DFT results

compound, case, theory, remark, result
EtSH adsorbed on bare anatase TiO2(101), "molecular adsorption, coverage 0.86 nm⁻²", ωB97M-V//r2SCAN+rVV10, not checked against measurements, adsorption energy E_ads (negative = exothermic) -1.00 eV
BHCl2* on Mo(110), -, RPBE//rev-vdW-DF2, the same calculation in rev-vdW-DF2 missed its lab check, "E_ads (negative if bound) -1.43 eV; reaction energy to form it from the gases HCl, BH3 and H2 -3.05 eV"
HCl* on Ru(0001), -, RPBE//rev-vdW-DF2, "the same calculation in rev-vdW-DF2 missed its lab check; some starts fell apart, so it may be short-lived", E_ads (negative if bound) 0.12 eV
WO2I2 on tetragonal WSi2(112) with Si termination, -, RPBE//rev-vdW-DF2, "the same calculation in rev-vdW-DF2 missed its lab check; the surface itself rearranges; some starts fell apart, so it may be short-lived", "E_ads (negative if bound) -1.50 eV; energy of formation from W(s), HI(g), H2O(g) and H2(g) -2.47 eV"
"BCl3/Si(100)-p(2×2), clean surface with buckled dimers", "molecular adsorption, coverage 0.85 nm⁻²", RPA@PBEsol//r2SCAN+rVV10, "not checked against measurements; at best metastable, as a reacted form is lower in r2SCAN+rVV10", adsorption energy E_ads (negative = exothermic) -0.89 eV
"MeOH adsorbed on fluorinated monoclinic HfO2(-111), with 18.3 F per nm²", "molecular adsorption, coverage 0.76 nm⁻²", r2SCAN+rVV10, "not checked against measurements; the surface is metastable, as it has a lower form; a bond of the surface opens", adsorption energy E_ads (negative = exothermic) -1.34 eV
"BuPO3H2 adsorbed on hydroxylated α-Al2O3(0001), with 15.3 bridging OH per nm²", "molecular adsorption, coverage 0.73 nm⁻²", HSE06-D3//r2SCAN+rVV10, not checked against measurements, adsorption energy E_ads (negative = exothermic) -1.61 eV
"H2O on an amorphous Si2N2O substrate functionalized with NH2 (1.7/nm²), OH (3.4/nm²) and NH (3.4/nm²)", "molecular adsorption, coverage 0.85 nm⁻²", r2SCAN+rVV10, "not checked against measurements; one small patch, and a learned potential made the glass; the surface is metastable, as it has a lower form", adsorption energy E_ads (negative = exothermic) -0.89 eV
SiF4 adsorbed on Ir(211) with an Si precoverage of 16.4 nm⁻², surface cell area 1.09 nm², r2SCAN+rVV10//rev-vdW-DF2, the same calculation in rev-vdW-DF2 missed its lab check on clean surfaces; the surface itself rearranges; the layer rearranges into a lower form than its reference; the layer is metastable, E_ads (negative if bound) -0.48 eV; change in E_ads with respect to the pristine surface (positive = less strongly bound) -0.10 eV
HCl adsorbed on a bare In0.5Ga0.5As(110) slab, "molecular adsorption, coverage 0.69 nm⁻²", RPA+rSE@PBEsol//r2SCAN+rVV10, "not checked against measurements; the alloy is an ordered stand-in; at best metastable, as a reacted form is lower in r2SCAN+rVV10", adsorption energy E_ads (negative = exothermic) -0.40 eV
BuSH adsorbed on α-cristobalite SiO2(101) with 4.9 single silanols per nm², "molecular adsorption, coverage 0.61 nm⁻²", HSE06-D3//r2SCAN+rVV10, the same calculation in r2SCAN+rVV10 missed its lab check, adsorption energy E_ads (negative = exothermic) -0.78 eV
"ClF3 adsorbed on Si0.5Ge0.5(100) with OH on the Si and H on the Ge of each dimer, on alternate sides of the row", "molecular adsorption, coverage 0.82 nm⁻²", rev-vdW-DF2//r2SCAN+rVV10, "not checked against measurements; one random arrangement of the alloy; at best metastable, as a reacted form is lower in r2SCAN+rVV10", adsorption energy E_ads (negative = exothermic) -0.97 eV
adsorbed HfCl4 on a bare monoclinic ZrO2 (-111) surface, "molecular adsorption, coverage 0.75 nm⁻²", HSE06-D3//r2SCAN+rVV10, "not checked against measurements; partly dissociated, with a bond stretched by over 18%", adsorption energy E_ads (negative = exothermic) -3.71 eV
Al(C2H5)2Cl on the mixed aluminum/rhodium-terminated RhAl (110) surface, -, RPBE//rev-vdW-DF2, the same calculation in rev-vdW-DF2 missed its lab check, "E_ads (negative if bound) -0.45 eV; energy of formation from Al(s), CH4(g), HCl(g) and H2(g) 1.69 eV"
"HCl adsorbed on a free monolayer of MoS2, with one top S in 16 missing", "coverage 0.72 per nm², intact", RPBE-D3//r2SCAN+rVV10, not checked against measurements, adsorption energy E_ads (negative = exothermic) -0.30 eV
adsorbed SiHCl3 on β-Si3N4(0001) terminated with 6.0 F plus 6.0 NH per nm², "molecular adsorption, coverage 0.67 nm⁻²", rev-vdW-DF2//r2SCAN+rVV10, not checked against measurements, adsorption energy E_ads (negative = exothermic) -0.35 eV
atomic nitrogen on the bare Co(0001) surface, surface concentration 1.19E14 cm-2, vdW-DF2, the same calculation in r2SCAN+rVV10 missed its lab check, adsorption energy E_ads (negative = exothermic) -4.94 eV; adsorption energy referenced to half a gas-phase N2 molecule 0.18 eV
TiCl4 on the bare rhodium (111) surface, "molecular adsorption, coverage 1.01 nm⁻²", rev-vdW-DF2, the same calculation in r2SCAN+rVV10 missed its lab check, adsorption energy E_ads (negative = exothermic) -2.43 eV
CH3CCH adsorbed on Si-terminated Mo3Si(110), -, r2SCAN+rVV10//rev-vdW-DF2, the same calculation in rev-vdW-DF2 missed its lab check, "E_ads (negative if bound) -2.30 eV; E_f (vs. CH4(g), H2(g)) 3.01 eV"